First-principles data

We ran DFT (r2SCAN) on Ba2Pt4CuAs3 (P-4m2) and found that its magnitude of the Cu quadrupole coupling constant is 11.8 MHz and its highest ν_NQR(Cu) is 5.91 MHz.